{"compound": "Nb2Ti3C5", "space_group": "C2/m, No. 12", "method": "hybrid DFT (HSE06)", "remark": "doubtful: it includes the strain energy of another functional's geometry", "heat of formation [eV per atom]": -0.92}
{"compound": "VWRu", "space_group": "P4/nmm, No. 129", "method": "hybrid DFT (HSE06)", "remark": "doubtful: it includes the strain energy of another functional's geometry", "heat of formation [eV per atom]": -0.18}
{"compound": "Ca3Y", "space_group": "P4/nmm, No. 129", "method": "DFT-PBEsol", "heat of formation [eV per atom]": 0.03}
{"compound": "Co3NiB4", "space_group": "Pm, No. 6", "method": "rev-vdW-DF2", "remark": "doubtful: it includes the strain energy of another functional's geometry", "heat of formation [eV per atom]": -0.38}
{"compound": "Mg2C", "space_group": "Fm-3m, No. 225", "method": "DFT (r2SCAN)", "heat of formation [eV per atom]": 0.12}
{"compound": "Pd2TeSe2S", "space_group": "P2_1, No. 4", "method": "rev-vdW-DF2", "remark": "doubtful: it includes the strain energy of another functional's geometry", "heat of formation [eV per atom]": -0.22}
{"compound": "Sr6MgAg", "space_group": "I4/mmm", "method": "DFT (r2SCAN)", "heat of formation [eV per atom]": -0.04}
{"compound": "Au4GeSb3", "space_group": "Pm-3m, No. 221", "method": "rMS-RPBEl", "remark": "doubtful: it includes the strain energy of another functional's geometry", "heat of formation [eV per atom]": -0.06}